Computed values

The recoil ejection of O from the surface of (100) face of NiO with no adsorbed species (7.579 eV O recoil perpendicular to and away from the surface, outermost site, 5 O–Ni surface bonds, cell area 1.38 nm², 0 K, one run) was studied in r2SCAN molecular dynamics, where its out-of-plane kinetic energy of the oxygen atom at 67.01 fs equals 0.62 eV and its out-of-plane kinetic energy of the oxygen atom at 88.01 fs equals 0.45 eV.
The recoil ejection of O from the surface of initially bare TiN(100), then modified (N replaced by O: 2.8 per nm²) (9.485 eV O recoil perpendicular to and away from the surface, site 0.14 Å below the outermost atom, 5 O–Ti surface bonds, cell area 0.71 nm², 0 K, one run) was studied in r2SCAN molecular dynamics, where its out-of-plane kinetic energy of the oxygen atom at 49.74 fs equals 1.60 eV and its out-of-plane kinetic energy of the oxygen atom at 62.43 fs equals 1.34 eV.